Simulation summary

Q: What does DFT-PBEsol give for Se substituting for S (next to 2 Zr) in CaZrS3 in Pnma (1 in 24)?
A: The lattice constant a is 8.187 Å, the lattice constant b is 3.705 Å, the lattice constant c is 13.89 Å, the mean distance from the doped site to its 2 nearest neighbours is 2.651 Å and the change in volume per atom is 0.622 %.

Task: estimate the PET-OMat-S (machine-learned potential) result for Al_Mg in trigonal SrMg2Sb2 in P-3m1 (on 1 of 12 sublattice sites).
Answer: substitution energy 1.1 eV